W substituting for Sc at the Σ3 (112)[1-10] symmetric tilt grain boundary in L12 Al3Sc, 1.22 solute atoms per nm²; DFT (r2SCAN); smallest distance between an tungsten atom and any aluminum atom 2.66 angstrom; Bader charge of the W solute -3.63 e; extra boundary-normal displacement of the grains compared with the clean boundary (positive = expansion) -0.10 angstrom
amorphous indium gallium zinc oxide (In:Ga:Zn = 10:1:1 in atomic ratio) with interstitial hydrogen, charge +1, as a hydroxyl whose O is bonded to Zn at 1.93 Å, In at 2.08 Å, with the next O 1.51 Å from H; DFT (r2SCAN) (remark: a learned potential made the glass; this method's wavenumbers just missed their lab check); O-H stretching vibration wavenumber without anharmonic correction 3008 1/cm; bond length d(O-H) 0.996 angstrom
indium zinc oxide (amorphous, 1 In per 2 Zn), In atom (bonded to 4 O at 2.05 to 2.10 Å), defect-free, quenched sample 5; HSE06 on r2SCAN geometries (remark: such values missed their lab check, which had only other elements; a learned potential made the glass); quadrupole coupling constant C_Q of ¹¹⁵In -223 MHz
V_O–2F complex near the interface of SiO<sub>2</sub> on the polar Al<sub>0.25</sub>Ga<sub>0.75</sub>N faces, 1.0 Å into the amorphous SiO2 from interface 1, the metal face, (0001), of Al0.25Ga0.75N against SiO2; HISS (remark: one site in one model; includes a wider rearrangement of the stack; not checked against measurements); passivation energy ΔE<sub>pass</sub> w.r.t. molecular F<sub>2</sub> at E<sub>F</sub> − E<sub>VBM</sub> = E<sub>g</sub>/2 in Al<sub>0.25</sub>Ga<sub>0.75</sub>N (< 0 if exothermic) -9.68 eV; passivation reaction energy (negative if exothermic) from 2 HF, releasing H2 (Fermi level at mid-gap of Al0.25Ga0.75N) -3.60 eV
Ga substituting for Ta in amorphous Ta<sub>39</sub>Al<sub>14</sub>N<sub>47</sub>, mean over sites; DFT (r2SCAN) (remark: not checked against measurements; a learned potential made the glass); energy of substitution with Ga and Ta chemical potentials taken from the bulk elements 2.14 eV
Cl diffusion into the Al-terminated θ-CuAl<sub>2</sub>(001) surface, 1.4 Cl atoms/nm², from its most stable site up to 2.15 Å deep to that 2.15 to 5 Å deep; RPBE + harmonic transition-state theory on rescaled rev-vdW-DF2 geometries and vibrations (remark: not checked against measurements); log₁₀(k/s⁻¹) at 200 °C 5.9; log₁₀(k/s⁻¹) at 300 °C 7.1; log₁₀(k/s⁻¹) at 400 °C 7.9
rhombohedral LAO in #167, Si substituting for La, with the pure elements as reservoirs; rev-vdW-DF2 with HSE06 band edges (remark: not checked against measurements); defect formation enthalpy with the Fermi energy at midgap 6.08 eV; preferred defect charge q with the electron chemical potential at mid-gap 1 e
non-crystalline In–Ga–Zn oxide with [In]:[Ga]:[Zn] = 4:1:1, In atom (bonded to 5 O; 3.78 Å from the defect) at interstitial H (charge -1; as H on metal; nearest metals Ga at 1.6 Å, In at 2.0 Å, In at 3.1 Å, In at 3.3 Å and In at 3.4 Å); HSE06 on r2SCAN geometries (remark: such values missed their lab check, which had only other elements; a learned potential made the glass; usually not the lowest form at this charge; includes a lasting rearrangement of the glass); quadrupole coupling constant C_Q of ¹¹⁵In -181 MHz
α-AlF3(01-12) at its sixfold site, ligand transfer F* + Ga(CH3)3 → CH3* + GaF(CH3)2, which hands CH3 to a top Al atom (originally bonded to 6 F), 1.92 nm² cell; r2SCAN+rVV10 (remark: the saddle may be that of another motion); interatomic C-Al distance in the activated complex (bond made by the reaction) 3.36 angstrom; interatomic Ga-F distance in the activated complex (bond made by the reaction) 3.00 angstrom; Ga-C separation at the saddle point (bond broken in the reaction) 1.97 angstrom; F-Al separation at the saddle point (bond broken in the reaction) 2.24 angstrom; lower bound on the barrier's imaginary frequency along the reaction coordinate at the transition state 120 1/cm
gaseous PO2(OH), name: hydroxodioxophosphorus; binary-encounter-Bethe (BEB) theory on G0W0 levels//ωB97X-D3(BJ) (remark: not checked against measurements); total cross section for ionization by electron impact at 200 eV 6.25 Å²; total cross section for ionization by electron impact at 500 eV 3.91 Å²; total cross section for ionization by electron impact at 1000 eV 2.43 Å²
bismuth interstitial in amorphous Ta<sub>4</sub>N<sub>5</sub>, relaxed from the largest voids, mean over sites; PBEsol on r2SCAN geometries (remark: the same calculation in r2SCAN missed its lab check; a learned potential made the glass; single hops understate the barrier to diffusion); lowest single-hop migration barrier 2.88 eV
amorphous-phase Ga<sub>2</sub>O<sub>3</sub>, O atom (bonded to 3 Ga; to 2 Ga without the defect; 2.38 Å from the defect) at interstitial H (charge -1; as H on metal; nearest metals Ga at 1.5 Å, Ga at 2.2 Å, Ga at 2.7 Å, Ga at 2.8 Å and Ga at 2.9 Å); DFT (r2SCAN) (remark: such values missed their lab check; a learned potential made the glass; usually not the lowest form at this charge); ¹⁷O C_Q 3.52 MHz; quadrupolar asymmetry parameter η<sub>Q</sub> 0.52